Simulation summary

When substitutional S on a top-layer Ti site of the Si/Ti-terminated C54 TiSi2(131) surface (unit cell with a < b < c, S leaves the site during geometry optimization) is calculated with rev-vdW-DF2 (remark: metastable, as the impurity lies lower away from the site), the height of S above the clean surface's top atoms is 0.99 Å, the displacement of S from the lattice site is 1.71 Å, the distance from S to the nearest Si is 2.15 Å, the distance from S to the nearest Ti is 2.43 Å, the Bader charge of S is -1.01 e and the largest displacement of a host atom is 0.31 Å.